SrGeAs₂O₈ (C2/m) was studied in r²SCAN+D3(BJ), where its conduction-band effective mass equals 0.45 m₀.
Within HSE06 hybrid DFT, LaYCu₂O₂Te₂ (P4mm) is found to have a conduction-band effective mass of 1.35 m₀.
MgZn4S5 (I-4m2) was studied in HSE06 hybrid DFT, where its conduction-band effective mass equals 0.21 m₀.
Rb4AuICl2 (P2/m) was studied in r2SCAN meta-GGA (remark: doubtful), where its conduction-band effective mass equals 0.73 m₀.
SrSnSe₂ (R3̄m) was studied in DFT (PBEsol), where its conduction-band effective mass equals 0.20 m₀.
LiAlSe₂ (P3̄m1) was studied in r2SCAN meta-GGA, where its conduction-band effective mass equals 0.37 m₀.
Li₂CdSiSe₄ (I4̄2m) was studied in rSCAN, where its conduction-band effective mass equals 0.21 m₀.
Within DFT-LDA, Bi₂Cl₂I₃Br (P1) is found to have a conduction-band effective mass of 0.52 m₀.
Within DFT (PBEsol), SrHfSi₂O₇ (Cmcm) is found to have a conduction-band effective mass of 0.45 m₀.
Within WC, Al₃AsSb₂ (P3m1) is found to have a conduction-band effective mass of 0.09 m₀.
Within vdW-DF3-opt1, CaSiF6 (R-3) is found to have a conduction-band effective mass of 0.57 m₀.
RbLaSnBr₆ (P312) was studied in r2SCAN meta-GGA (remark: doubtful: two programs disagree under PBEsol), where its conduction-band effective mass equals 6.85 m₀.